formula; system; functional; remark; result
CH3N(C)CH3* on Co(0001); -; RPBE//rev-vdW-DF2; the same calculation in rev-vdW-DF2 missed its lab check; formation energy E_f with respect to gaseous CH4, NH3 and H2 3.75 eV
Al/Ni-terminated NiAl(110) with adsorbed CH3CH(CH3)NC(CH3)NC(CH)CH3; -; rev-vdW-DF2; this method missed its lab check; formation energy E_f with respect to gaseous CH4, NH3 and H2 6.53 eV
adsorbed CCN on the Ru/Si-terminated (110) surface of CsCl-type RuSi; -; RPBE//rev-vdW-DF2; the same calculation in rev-vdW-DF2 missed its lab check; formation energy E_f with respect to gaseous CH4, NH3 and H2 5.22 eV
V_O+2H complex in a-GaZnO (Ga:Zn = 1:5); mean over sites, E_F = E_CBM, vs. ½O2 and ½H2; DD-PBE0; "a learned potential made the glass; not checked against measurements"; "defect formation energy E^f[X^q] for q = +2 4.21 eV; defect formation energy E^f[X^q] for q = 0 3.37 eV"
W(N(CH3)2) adsorbed on Si-terminated tetragonal WSi2(112); -; r2SCAN+rVV10//rev-vdW-DF2; the same calculation in rev-vdW-DF2 missed its lab check; energy of formation from W(s), CH4(g), NH3(g) and H2(g) 1.55 eV
CH3CH2O* on W(110); -; optB88-vdW//rev-vdW-DF2; the same calculation in rev-vdW-DF2 missed its lab check; formation energy E_f with respect to gaseous CH4, H2O and H2 -0.18 eV
a-In-Ga-O (In:Ga = 1:5) containing an F_i defect; fluoride site in the -1 state, F–cation distances 1.95 Å (Ga) and 2.28 Å (In), E_F at the CB edge, ref. ½F2; DD-PBE0; "a learned potential made the glass; not checked against measurements; one site in one model"; defect formation energy E^f[X^q] for q = -1 -4.12 eV
adsorbed SiH2OC(CH3)(CHC(CH3)(O)) on Ru(0001); -; r2SCAN+rVV10//rev-vdW-DF2; the same calculation in rev-vdW-DF2 missed its lab check; formation energy ΔE_f with respect to gaseous CH4, H2O, SiH4 and H2 1.55 eV
a-InGaZnO (In:Ga:Zn = 1:4:1) with one O atom replaced by N; site bonds in the undoped host: Ga–O 1.91 Å, Zn–O 1.92 Å, In–O 2.44 Å, E_F = E_VBM + E_g, atomic references ½N2 and ½O2; DD-PBE0; "a learned potential made the glass; not checked against measurements, and a related check on crystals missed; one site in one model"; "defect formation energy E^f[X^q] for q = +1 5.90 eV; defect formation energy E^f[X^q] for q = -1 2.82 eV"
F interstitial in 3:2:1 (In:Ga:Zn) amorphous In-Ga-Zn oxide; fluoride site in the -1 state, F–cation distances 2.05 Å (In) and 2.12 Å (Zn), E_F at the CB edge, ref. ½F2; hybrid DFT (HSE06); "a learned potential made the glass; not checked against measurements; one site in one model"; defect formation energy E^f[X^q] for q = -1 -2.63 eV
Ir surface vacancy at the fcc Ir (100) surface; bulk-truncated surface, enlarged supercell with 175 sites; RPBE; not checked against measurements; formation energy referenced to the bulk 0.63 eV
CH3CH2CH on Al-terminated θ-CuAl2(001); -; r2SCAN+rVV10//rev-vdW-DF2; the same calculation in rev-vdW-DF2 missed its lab check; formation energy relative to CH4(g) and H2(g) 1.66 eV
Mo(CH2CHCHCH2) adsorbed on Mo(110); -; optB88-vdW//rev-vdW-DF2; the same calculation in rev-vdW-DF2 missed its lab check; formation energy relative to Mo(s), CH4(g) and H2(g) 3.02 eV
interstitial H in amorphous In-Ga-Zn oxide (In:Ga:Zn = 3:1:2); mean over sites, Fermi level at the conduction band minimum, against ½H2; HISS; "a learned potential made the glass; not checked against measurements; some of its traps are shallow in r2SCAN, and may ionise in a larger cell"; defect formation energy E^f[X^q] for q = -1 0.59 eV
CH3CH2CH2 adsorbed on the (111) facet of NiSi2 with Si as the terminating layer; -; rev-vdW-DF2; this method missed its lab check; formation energy relative to CH4(g) and H2(g) 0.95 eV
atomic oxygen adsorbed on rhodium (211); -; optB88-vdW//rev-vdW-DF2; the same calculation in rev-vdW-DF2 missed its lab check; formation energy relative to H2O(g) and H2(g) 0.03 eV
(CH3)3CNH adsorbed on the Mo/N-terminated (001) surface of β-Mo2N; -; RPBE//rev-vdW-DF2; the same calculation in rev-vdW-DF2 missed its lab check; formation energy E_f with respect to gaseous CH4, NH3 and H2 3.33 eV
Ni/Si-terminated NiSi(111) with adsorbed CH3CHNHCH3; -; rev-vdW-DF2; this method missed its lab check; formation energy E_f with respect to gaseous CH4, NH3 and H2 1.13 eV
interstitial H near the interface of nitrided SiO2 on 4H-SiC(11-20); 5.3 Å into the 4H-SiC from interface 2, bonded to 1 C + 1 Si at charge +1, bonded to 4 Si at charge -1, Fermi level at the VBM of 4H-SiC, against H2 molecules; HISS; "one site in one model; not checked against measurements"; "E^f (q = +1) 0.33 eV; E^f (q = 0) 3.16 eV"
a-InGaZnO (In:Ga:Zn = 10:1:1) with one O atom replaced by F; O site with d(O–Ga) = 1.86 Å and d(O–In) = 2.18, 2.24, 2.28 Å in the defect-free cell, ε_F at CBM, μ = ½E(F2) and ½E(O2); HISS; "a learned potential made the glass; not checked against measurements; one site in one model"; defect formation energy E^f[X^q] for q = -1 0.35 eV
a-InGaZnO (In:Ga:Zn = 2:1:1) with one O atom replaced by F; site bonds in the undoped host: Ga–O 1.79 Å, Zn–O 1.93 Å, In–O 2.08 Å, E_F = E_VBM + E_g, atomic references ½F2 and ½O2; HSE06 (relaxed in HSE06); "a learned potential made the glass; not checked against measurements; one site in one model"; "defect formation energy E^f[X^q] for q = +1 -0.99 eV; defect formation energy E^f[X^q] for q = -1 1.53 eV"
Hf/N-terminated HfN(100) with adsorbed CH3CHCH; -; RPBE//rev-vdW-DF2; "the same calculation in rev-vdW-DF2 missed its lab check; the program warned about an electronic state"; formation energy relative to CH4(g) and H2(g) 3.22 eV
Sc(CH3NCH2)(N(CH3)2) on the Al/Sc-terminated Al3Sc(111) surface; -; r2SCAN+rVV10//rev-vdW-DF2; the same calculation in rev-vdW-DF2 missed its lab check; energy of formation from Sc(s), CH4(g), NH3(g) and H2(g) 1.83 eV
F interstitial in 2:2:1 (In:Ga:Zn) amorphous In-Ga-Zn oxide; averaged across sites, E_F at the CBM, relative to half the F2 energy; HSE06 (relaxed in HSE06); "a learned potential made the glass; not checked against measurements"; defect formation energy E^f[X^q] for q = -1 -3.23 eV
CH3NC(CH3)NC* on Cu(111); -; r2SCAN+rVV10//rev-vdW-DF2; the same calculation in rev-vdW-DF2 missed its lab check; formation energy E_f with respect to gaseous CH4, NH3 and H2 6.17 eV
N_O defect in amorphous InGaZnO4 with a low mass density of 5.24 g cm⁻³; mean over sites, E_F = E_CBM, vs. ½N2 and ½O2; HISS; "a learned potential made the glass; not checked against measurements, and a related check on crystals missed; a single hole may be bound too weakly"; defect formation energy E^f[X^q] for q = 0 4.68 eV
SiH2SiH2 adsorbed on Ni-terminated δ-Ni2Si(100) (axes b < a < c); -; rev-vdW-DF2; this method missed its lab check; formation energy relative to SiH4(g) and H2(g) -2.52 eV
SiFN(CH3)2* on the Si-terminated RhSi(011) surface (MnP structure type, axes b < a < c); -; rev-vdW-DF2; this method missed its lab check; E_form relative to CH4, NH3, SiH4, HF and H2 gases -1.71 eV
CH3NH* on Ni(111); -; RPBE//rev-vdW-DF2; the same calculation in rev-vdW-DF2 missed its lab check; formation energy E_f with respect to gaseous CH4, NH3 and H2 1.34 eV
Ga vacancy near the interface of Al2O3 on GaN(0001); 0.8 Å into the GaN from interface 1, the Ga face, (0001), of GaN against Al2O3, at a site bonded to 3 N + 1 O, Fermi level at the VBM of GaN, against α-Ga; hybrid DFT (HSE06); "one site in one model; a broken-symmetry spin state; a hybrid's energy for a metal is a doubtful reference; not checked against measurements"; E^f (q = 0) 7.39 eV
Pt(CH2CHCH2) adspecies on the Si-terminated (011) surface of PtSi (cell axes b < a < c); -; RPBE//rev-vdW-DF2; the same calculation in rev-vdW-DF2 missed its lab check; formation energy relative to Pt(s), CH4(g) and H2(g) 2.69 eV
oxygen vacancy near the a-Al2O3/β-Ga2O3(-201) interface; 1.9 Å into the amorphous Al2O3 from interface 2, at a site bonded to 3 Al, Fermi level at the VBM of β-Ga2O3, against O2 molecules; DFT (r2SCAN); "one site in one model; not checked against measurements"; "E^f (q = +1) 3.84 eV; E^f (q = 0) 6.97 eV"